Calculated properties

r2SCAN, for the best-conducting or the mean polarisation gives TaMoS4 (P3m1) (wavelength: 633, thickness: 10) an energy of the lowest plasmon for the best-conducting or the mean polarisation of 0.86 eV and a photon energy at which transitions between bands give an ε2 of 1 for the best-conducting or the mean polarisation of 0.85 eV.